Calculated properties

Task: estimate the LAK on r²SCAN geometries result for a Zn atom (bonded to 4 O; to 5 O without the defect; 2.38 Å from the defect) at an O vacancy holding two H (charge +2; as one H on metal and a hydroxyl; the missing O was bonded to 1 Ga and 3 Zn; nearest metals Ga at 1.7 Å, Zn at 2.0 Å, Zn at 2.1 Å, Zn at 2.4 Å and Ga at 3.3 Å) in amorphous In-Ga-Zn oxide (In:Ga:Zn = 1:3:6) (remark: such values missed their lab check; a learned potential made the glass; includes a lasting rearrangement of the glass).
Answer: ⁶⁷Zn quadrupole coupling C_Q (eQV_zz/h) -15.2 MHz

Task: estimate the PBEsol (partly with r²SCAN force constants) + T-matrix and Boltzmann transport result for P incorporated on the Ga sublattice (P_{Ga}) in α-Ga2O3 (R-3c, No. 167) (neutral, 1e20 defects/cm³, averaged over directions) (remark: the same calculation in r2SCAN missed its lab check).
Answer: lattice thermal conductivity at 300 K with a boundary scattering length of 20 nm 5.19 W/m-K, lattice thermal conductivity at 300 K with a boundary scattering length of 100 nm 7.75 W/m-K and lattice thermal conductivity at 300 K with a boundary scattering length of 1000 nm 11.2 W/m-K